Compound & Space group & Case & Method & Remark & Result \\
\hline
Mo(NH)I3 adsorbed on the Mo/N-terminated (001) surface of β-Mo2N & - & - & rev-vdW-DF2 & this method missed its lab check; the program warned about an electronic state; some starts fell apart, so it may be short-lived & formation energy taking Mo(s), HI(g), NH3(g) and H2(g) as the reference states -6.09 eV \\
Hf0.5Zr0.5O2, tetragonal, S.G. P42/nmc, 6.25% of cation sites occupied by Ge & - & clamped to the polar phase's (001) plane at -1% biaxial strain, in its own lowest orientation, one quasi-random Hf15Zr15Ge2O64 cell & r2SCAN+rVV10 & this method missed its lab check & relative energy with respect to the ferroelectric Pca2_1 film 6.2 meV per formula unit \\
Ru & P6_3/mmc & substitutional Be solute on the Ru site at a coherent (10-12) twin boundary & RPBE on r2SCAN geometries & not checked against measurements; the reference site may not be converged & segregation energy E_seg at the fault-plane site with the smaller atomic volume, negative if segregation is favourable -0.942 eV \\
adlayer of carbon atoms on the Ni/Si-terminated NiSi(010) slab (bulk lattice parameters b < a < c) & - & 1.16 nm² cell & rev-vdW-DF2 & not checked against measurements & average formation energy per adsorbed species at 0.9 per square nanometre, relative to CH4 and H2 in the gas phase 1.79 eV; average formation energy per adsorbed species at 3.5 per square nanometre, relative to CH4 and H2 in the gas phase 1.80 eV; average formation energy per adsorbed species at 5.2 per square nanometre, relative to CH4 and H2 in the gas phase 2.03 eV; average formation energy per adsorbed species at 6.9 per square nanometre, relative to CH4 and H2 in the gas phase 2.15 eV \\
amorphous Al2O3 surface bearing 7.2 OH groups per nm² & - & tetrakis(dimethylamido)molybdenum adsorbed on a full inhibitor layer of acetylacetone (enol) (bound by Hacac + OH* → C5H7O2* + H2O; 3.6 per nm²), less one molecule per cell,, 1.11 nm² cell & transition-state theory on rev-vdW-DF2//r2SCAN+rVV10 & not checked against measurements; one patch of a glass that a learned potential made; the slab has a lower form; with estimated vibrations & log10 of the first-order rate constant for molecular desorption in s⁻¹ at 150 °C 12.5 \\
amorphous InGaZnO_x (In/Ga/Zn molar ratio 3/2/1) & - & O atom (bonded to 1 In, 1 Ga and 1 Zn at 1.81 to 2.38 Å), defect-free, quenched sample 2 & r2SCAN with semicore states & such values missed their lab check; a learned potential made the glass & ¹⁷O QCC (C_Q) -3.66 MHz \\
amorphous InGaZnO4 of low density (5.53 g/cm³) & - & O atom (bonded to 1 Ga and 3 Zn; 3.95 Å from the defect) at an O vacancy (charge 0; the missing O was bonded to 1 In, 1 Ga and 1 Zn; nearest metals Ga at 1.5 Å, Zn at 1.7 Å, In at 2.1 Å, Ga at 2.8 Å and Ga at 3.3 Å) & r2SCAN meta-GGA & such values missed their lab check; a learned potential made the glass & ¹⁷O QCC (C_Q) -3.97 MHz; EFG asymmetry parameter η 0.59 \\
H2S adsorbed on bare Ti-terminated TiN(111) & - & coverage 1.08 per nm², reacted: split into S (on Ti) and 2 × H (on Ti), 2 S-H bonds opened & RPBE & the same calculation in r2SCAN+rVV10 missed its lab check; the slab's magnetism is unchecked; other products may be lower & reactive chemisorption energy, gas-phase reference (negative = exothermic) -5.43 eV \\
C & Fd-3m & carbon recoil atom, bonded to 4 C, 184-atom cell at 0 K, kicked along [-1 0.19 0], 47° from pointing at a bonded neighbour, on a line that passes 0.7 Å from the C atom 3.5 Å ahead, one trajectory after a recoil of 35.7 eV & RPBE on r2SCAN geometries & not checked against measurements; run without spin, though a magnetic state lies lower & excess energy of the relaxed damaged cell over the undamaged cell 18.24 eV \\
YF2 + F channel of gas-phase YF3 dissociation & - & - & B2GP-PLYP-D3(BJ)//ωB97X-D3(BJ) & not checked against measurements & 0 K bond dissociation energy 6.63 eV \\
tetragonal BaTiO3 & - & Al_Ba center & r2SCAN with HSE06 band edges + a hydrogenic model with r2SCAN's band mass & the perfect host is probably unstable at 0 K; the host's gap is unsure; this method missed its lab check & (0/+1) thermodynamic transition level above the valence band edge 3.31 eV; (0/+1) thermodynamic transition level below the conduction band edge 0.00 eV \\
gallium atom replacing sulfur in a free-standing 2H-WS2 monolayer & - & - & HSE06 hybrid DFT & such values missed their lab check & (−2/−1) thermodynamic transition level above the valence band edge 2.85 eV; (−2/−1) thermodynamic transition level below the conduction band edge -0.49 eV; absolute (-1/-2) transition level (vacuum level = 0) -3.26 eV \\
dissociation of SiH4* into SiH3* and H* on Si-terminated hexagonal MoSi2(10-11) & - & - & harmonic transition-state theory on RPBE//rev-vdW-DF2 & the saddle is mainly another motion than the bond's breaking & log10 kb (s⁻¹ per site, unit coverages) at 300 °C 4.3; log10 of the reaction probability per incident gas molecule at 300 °C -6.3 \\
NH on Mo(111) & - & 1.2 nm² cell & RPBE//rev-vdW-DF2 & the surface itself rearranges; at best metastable in rev-vdW-DF2 & average formation energy per adsorbed species at 15.0 per square nanometre, relative to NH3 and H2 in the gas phase 0.08 eV \\
vacancy-compensated Er-doped ZrO2 (monoclinic, P21/c) with 6.25% Er on cation sites and 1.56% vacancies on O sites & - & clamped to the polar phase's (001) plane at -2% biaxial strain, in its own lowest orientation, one quasi-random Zr30Er2O63 cell & r2SCAN+rVV10 & - & theoretical density 6.158 g cm⁻³; effective polar-mode frequency 365 cm-1 \\
loss of SH from P(SH)3 to give P(SH)2 in the gas phase & - & - & CCSD(T)//ωB97X-D3(BJ) & not checked against measurements & 0 K bond dissociation energy 2.56 eV \\
low quartz (SiO2) & - & H_i center, net spin 1 μB at charge 0 and 0 μB at charge -1 & HSE06 hybrid DFT & one charge is never the lowest (negative U); one vibration describes it poorly; from an extrapolated curve; such barriers missed their lab check, and real ones can be far lower & classical activation energy for hole capture at charge -1, from the CC diagram 1.42 eV \\
shandite-type Pd3Tl2S2 & - & r2SCAN structure & HSE06 hybrid DFT & - & ballistic-limit conductance per cross-sectional area, current crossing the (0001) plane 0.265 ×10¹⁵ S/m²; ballistic-limit conductance per cross-sectional area, current crossing the (10-10) plane 0.307 ×10¹⁵ S/m²; ballistic-limit conductance per cross-sectional area, current crossing the (11-20) plane 0.304 ×10¹⁵ S/m²; ballistic-limit conductance per cross-sectional area, current crossing the (10-11) plane 0.299 ×10¹⁵ S/m² \\
isolated neutral W–Bi atom pair & - & lowest electronic state found, head-on collision, by centre-of-mass energy & scalar-relativistic MP2 & not checked against measurements; lacks spin-orbit coupling, which matters here & minimum approach distance at an energy of 1 eV 2.077 Å; minimum approach distance at an energy of 3 eV 1.987 Å; minimum approach distance at an energy of 10 eV 1.813 Å; minimum approach distance at an energy of 100 eV 1.301 Å \\
amorphous InGaZnO_x (In/Ga/Zn molar ratio 2/2/1) & - & O atom (bonded to 2 In and 1 Ga; 3.04 Å from the defect) at interstitial H (charge +1; as a hydroxyl; nearest metals Ga at 2.5 Å, Zn at 2.6 Å, In at 2.8 Å, In at 2.8 Å and In at 3.0 Å) & LAK on r2SCAN geometries & such values missed their lab check; a learned potential made the glass & ¹⁷O QCC (C_Q) 5.27 MHz \\
a Si dangling bond (backed by three O) near the interface of SiO2 on Si(001) (model 3) & - & 3.6 Å into the amorphous SiO2 from interface 2, total charge 0, reaction: Si• + NH3 → Si-NH2 + H & RPBE & one path at one site in one model; the bonds that change differ from those named; the products have a lower arrangement; not checked against measurements & back-reaction barrier, Eb,rev 0.17 eV \\
a free-standing (111) film of 2 cation layers cut from monoclinic (P21/c) HfO2 & - & in-plane lattice relaxed, with areas as cut, bare & HSE06 on r2SCAN+rVV10 geometries & not checked against measurements; the film left that phase as it relaxed, and what it became depends on the search & slab energy in excess of the bulk crystal divided by the total area of both surfaces 0.899 J/m^2; total energy relative to the bulk m-phase (P21/c) 682.0 meV per cation; vacuum-level difference ΔE_vac between the two sides (absolute value) 0.00 eV \\
TiN(001)/a-ZrO2/TiN(001) MIM structure with 5.2 added oxygen atoms per nm² & - & mean line of the regular O atoms 3 to 5.5 Å from the metal in the amorphous ZrO2 in a stack & LAK ΔSCF on r2SCAN geometries & one small model of the interface; the oxide's binding energies are probably too high & O 1s binding energy relative to the Fermi level, calibrated to one measured line 529.97 eV \\
Ga–N hydrolysis (cluster: Ga(OH)2(H2O)-NH2, model for: GaN, reagent and solvent: water) & - & 3 further explicit waters, in pure water, hydrolysis & r2SCAN-D4/SMD//B3LYP-D4 & this method missed its lab check; the metal has fewer neighbors than in many solids, so may react far more easily than its film; the metal may hold too few waters; ωB97M-V's barriers on metals are below measured ones & Gibbs free energy barrier at 25 °C (largest rise from the reactants or any preceding minimum) 39.7 kJ mol⁻¹; log₁₀(k_TST/s⁻¹) per bond (pure H₂O, 25 °C) 5.8 \\
ZnSe & F-43m & Sb on Se's site at the coherent twin boundary on (111), a rotation twin, charge -1 & HSE06 on r2SCAN geometries & not checked against measurements & dopant segregation energy at the site closest to the fault plane, taken from the side of the polar fault with the lower dopant energy, negative values meaning segregation is favored 0.009 eV; minimum segregation energy over sites near the planar fault, for the side of the polar fault on which the defect has the lower energy, negative if bound to the fault 0.003 eV \\
gas-phase reaction NH3 + SiH(NH2)3 → H2 + Si(NH2)4 & - & second reactant: a molecular model of a hydride on nitride; surface modeled: silicon nitride & r2SCAN-D4//ωB97X-D3(BJ) & not checked against measurements & ΔH_rxn at 298 K -67.4 kJ mol⁻¹ \\
gas-phase reaction CoF2 → CoF + F & - & - & a collision-limit estimate on r2SCAN-D4//PBE0-D3(BJ) & not checked against measurements; the program warned about an electronic state & log10 of an upper bound on the high-pressure rate constant in s⁻¹ at 200 °C -41.6; log10 of an upper bound on the high-pressure rate constant in s⁻¹ at 300 °C -31.4; log10 of an upper bound on the high-pressure rate constant in s⁻¹ at 400 °C -24.3 \\
gas-phase reaction PtI2 → PtI + I & - & - & CCSD(T)//PBE0-D3(BJ) & not checked against measurements; a large T1 diagnostic; the program warned about an electronic state; spin-orbit coupling is treated only roughly & enthalpy of reaction at 298 K 221.3 kJ mol⁻¹ \\
gaseous Zr(NH2)4 & - & name: tetraamidozirconium & ωB97X-D3(BJ) & - & Zr partial atomic charge (Hirshfeld) 0.77 e; charge on each amido ligand (Hirshfeld) -0.19 e \\
GaN (space group P63mc) with 2.08% Be occupancy of the Ga sites (9.2×10²⁰ Be atoms per cm³) & - & periodic array of neutral dopants, at the undoped r2SCAN lattice, no spin-orbit coupling & HSE06 on r2SCAN geometries & not checked against measurements & EV(doped) − EV(undoped) with the host cores aligned 0.117 eV; Bloch character retained by the valence band edge 97 %; Be character of the VBM 0.4 %; conduction-band shift ΔEc relative to the undoped crystal, aligned at the host cores 0.064 eV; retained spectral weight at the conduction band minimum (CBM) 100 %; Be character of the CBM 0.3 % \\
ZrO2:(Gd,F) in the polar Pca2₁ phase, 6.25% cation-site Gd and 3.12% anion-site F & - & stress-free, one quasi-random Zr30Gd2O62F2 cell & r2SCAN meta-GGA & - & direction-averaged clamped-strain static permittivity 25.5; ε11^S (static, a = long axis) 21.3; κ along b (static, fixed strain) 27.4; static dielectric constant along the polar c axis at fixed strain 27.9 \\
polar orthorhombic (Pca21) Hf0.5Zr0.5O2 with Lu on 12.5% of the cation sites and compensating vacancies on 3.12% of the O sites & - & stress-free, one quasi-random Hf14Zr14Lu4O62 cell, lowest unconstrained path found for polarization reversal in 32 formula units & r2SCAN meta-GGA & not checked against measurements & ferroelectric switching barrier 27.1 meV per formula unit \\